{"formula": "SrMg2CrN4", "sg": "Pmn21", "xc": "PBEsol", "ΔEf [eV/atom]": -0.8}
{"formula": "Cu3NiAl6", "sg": "Amm2", "xc": "OFR2", "ΔEf [eV/atom]": -0.2}
{"formula": "K₃P (potassium phosphide)", "sg": "P6₃/mmc", "xc": "PBEsol", "ΔEf [eV/atom]": -0.2}
{"formula": "MgBeZnTe₃", "sg": "P3m1", "xc": "r2SCAN+D3(BJ)", "remark": "doubtful: it includes the strain energy of another functional's geometry", "ΔEf [eV/atom]": -0.6}
{"formula": "LaRhPtAl₂", "sg": "P4/nmm", "xc": "OFR2", "remark": "doubtful: it includes the strain energy of another functional's geometry", "ΔEf [eV/atom]": -1.1}
{"formula": "alpha-PbO2-type germanium dioxide", "xc": "PBEsol", "ΔEf [eV/atom]": -1.8, "experimental value": "GeO2 (phase not stated): formation enthalpy = -538 kJ/mol (298 K)"}
{"formula": "MgYRh₄Sb₂", "sg": "R3̄m", "xc": "LDA", "remark": "doubtful: it includes the strain energy of another functional's geometry", "ΔEf [eV/atom]": -0.6}
{"formula": "SrCaZnAs₂", "sg": "Cmc2₁", "xc": "r2SCAN", "ΔEf [eV/atom]": -1.2}